First-principles data

Formula & Symmetry & Theory & Result \\
\hline
Al3 Rh1 Sc4 & P4/mmm & r2SCAN meta-GGA & plasma energy 3.52 eV; square root of the mean-square Fermi velocity 4.62 ×10⁵ m/s; ρ$_0$ × λ 19.4 ×10⁻¹⁶ Ω m²; minimum plasma frequency 2.74 eV; ħω_p (max) 3.86 eV; electrical resistivity times electron mean free path (ρ·λ) for transport along the best axis 16.3 ×10⁻¹⁶ Ω m² \\
AgGaAl4 & P21/m & r2SCAN meta-GGA & plasma energy 8.13 eV; square root of the mean-square Fermi velocity 10.8 ×10⁵ m/s; ρ$_0$ × λ 8.70 ×10⁻¹⁶ Ω m²; minimum plasma frequency 7.55 eV; ħω_p (max) 8.46 eV; electrical resistivity times electron mean free path (ρ·λ) for transport along the best axis 8.07 ×10⁻¹⁶ Ω m² \\
Ge5 Sn1 Y8 & I$\bar{4}$ & r2SCAN meta-GGA & plasma energy 0.65 eV; square root of the mean-square Fermi velocity 2.68 ×10⁵ m/s; ρ$_0$ × λ 440 ×10⁻¹⁶ Ω m²; minimum plasma frequency 0.63 eV; ħω_p (max) 0.69 eV; electrical resistivity times electron mean free path (ρ·λ) for transport along the best axis 402 ×10⁻¹⁶ Ω m² \\
Ba3 C3 N3 Ru1 & P6$_3$/m & r2SCAN meta-GGA & plasma energy 1.48 eV; square root of the mean-square Fermi velocity 2.99 ×10⁵ m/s; ρ$_0$ × λ 67.7 ×10⁻¹⁶ Ω m²; minimum plasma frequency 0.67 eV; ħω_p (max) 2.38 eV; electrical resistivity times electron mean free path (ρ·λ) for transport along the best axis 25.6 ×10⁻¹⁶ Ω m² \\
Fe1 Mg1 Sn2 & Cmcm & r2SCAN meta-GGA & plasma energy 2.96 eV; square root of the mean-square Fermi velocity 3.77 ×10⁵ m/s; ρ$_0$ × λ 22.9 ×10⁻¹⁶ Ω m²; minimum plasma frequency 2.60 eV; ħω_p (max) 3.32 eV; electrical resistivity times electron mean free path (ρ·λ) for transport along the best axis 17.7 ×10⁻¹⁶ Ω m² \\
Ba6Pt2CuBr3 & C2/m & r²SCAN+rVV10 & plasma energy 2.61 eV; square root of the mean-square Fermi velocity 3.77 ×10⁵ m/s; ρ$_0$ × λ 28.1 ×10⁻¹⁶ Ω m²; minimum plasma frequency 1.28 eV; ħω_p (max) 3.08 eV; electrical resistivity times electron mean free path (ρ·λ) for transport along the best axis 20.3 ×10⁻¹⁶ Ω m² \\
As1 Cu3 S4 & P$\bar{4}$3m & r2SCAN meta-GGA & plasma energy 2.13 eV; square root of the mean-square Fermi velocity 3.63 ×10⁵ m/s; ρ$_0$ × λ 42.2 ×10⁻¹⁶ Ω m² \\
ScMg3Pd6 & P21/m & r2SCAN meta-GGA & plasma energy 3.88 eV; square root of the mean-square Fermi velocity 5.85 ×10⁵ m/s; ρ$_0$ × λ 20.5 ×10⁻¹⁶ Ω m²; minimum plasma frequency 3.28 eV; ħω_p (max) 4.23 eV; electrical resistivity times electron mean free path (ρ·λ) for transport along the best axis 17.8 ×10⁻¹⁶ Ω m² \\